DFT results

Cd4HgSeTe4 in I-4 by Stillinger-Weber (force field) → minimum optical phonon frequency ω<sub>min</sub> at the Γ point (imaginary modes negative) 66.13 cm⁻¹
MgCdZnS<sub>3</sub> in Cm by r2SCAN+D3(BJ) → ΔH<sub>f</sub> -1.19 eV atom⁻¹